Computed values

Q: What does HSE06 give for intermetallic NiPt3Ag5 in Imm2 (remark: doubtful: it includes the strain energy of another functional's geometry)?
A: The formation energy referenced to the I4/mmm phases of Ni4Ag5 and Pt4Ag5 is 11.24 meV atom⁻¹.

Q: What does HSE06 give for intermetallic Ni3PtAg5 in Imm2 (remark: doubtful: it includes the strain energy of another functional's geometry)?
A: The formation energy referenced to the I4/mmm phases of Ni4Ag5 and Pt4Ag5 is -125.8 meV atom⁻¹.